1. Ti₂GaC MAX phase (P6₃/mmc), W incorporated on the Ga sublattice (W_Ga), 1 in every 8 substituted: HSE06 density of states within about 0.4 eV of the Fermi level 0.391 states/eV per atom
2. tetragonal HfPd₁₄Ag (P4/mmm): r²SCAN density of states within about 0.4 eV of the Fermi level 1.050 states/eV per atom
3. monoclinic Ta₂MoCN₂ (Pm): EV93 density of states within about 0.4 eV of the Fermi level 0.199 states/eV per atom
4. tetragonal Ti₂Ir₉Ni (P4/mmm), neutral Ni monovacancy (V_Ni), 48 atoms/cell: TM density of states within about 0.4 eV of the Fermi level 0.928 states/eV per atom
5. monoclinic Ru₂RhCo₂Al₅ (Pm): revTPSS density of states within about 0.4 eV of the Fermi level 0.468 states/eV per atom
6. Pt4S2Se3Te3 (Pm), neutral Pt vacancy (site 2 of 4), 24-atom cell: rMS-RPBEl density of states within about 0.4 eV of the Fermi level 0.327 states/eV per atom
7. monoclinic BaAu₃Si (P2₁/m): MS-PBEl density of states within about 0.4 eV of the Fermi level 0.367 states/eV per atom
8. hexagonal MoNiAs (P-62m), P incorporated on the As sublattice (P_As) (3-fold site), 1 in every 9 substituted: r²SCAN density of states within about 0.4 eV of the Fermi level 0.671 states/eV per atom
9. Sc5CNCl7 (P-1), far pair: MS-B86bl density of states within about 0.4 eV of the Fermi level 0.287 states/eV per atom
10. tetragonal Lu₂NBi (P4/nmm): r²SCAN density of states within about 0.4 eV of the Fermi level 0.082 states/eV per atom
11. cubic ZrNiCuAl (F-43m), Pb incorporated on the Al sublattice (Pb_Al), 1 in every 8 substituted: optB88-vdW density of states within about 0.4 eV of the Fermi level 0.423 states/eV per atom
12. trigonal Ti₆GaSn₂ (P31m), neutral Sn self-interstitial (Snᵢ), 27 atoms/cell: LDA density of states within about 0.4 eV of the Fermi level 0.966 states/eV per atom